Computed values

compound & system & method & remark & trap energy E$_T$ − E$_V$ for the -1/-2 transition, with E$_V$ of 4H-SiC [eV] \\
\hline
interstitial C atom close to the interface between SiO$_2$ and 4H-SiC(11$\bar{2}$0) & 0.7 Å inward from interface 2 in amorphous SiO$_2$, bonded to 1 C + 1 O at q = +2 and to 1 O + 2 Si at q = -2 & TASK & one site in one model; one charge is only metastable; includes a wider rearrangement of the stack; the defect moves or rebonds away from this site; its depth differs with its charge; the same calculation in HSE06 missed its lab check & 3.62 \\